Computed values

crystal, case, theory, remark, net s spin on the atom (in its PAW sphere) [electrons], net p spin on the atom (in its PAW sphere) [electrons]
low-density non-crystalline InGaZnO4 (mass density 5.24 g/cm³), "O atom (neighbours Zn at 1.97 Å (which has 4 O), Zn at 1.98 Å (4 O), In at 2.16 Å (6 O), In at 2.18 Å (5 O); 3.59 Å from the defect) at an O vacancy (charge +1; the missing O was bonded to 2 In and 1 Zn; nearest metals In at 2.0 Å, In at 2.0 Å, Zn at 2.2 Å, Zn at 3.1 Å and Ga at 3.1 Å)", LAK on r²SCAN geometries, a learned potential made the glass; this form is never the stable one in HSE06, 0.006, 0.041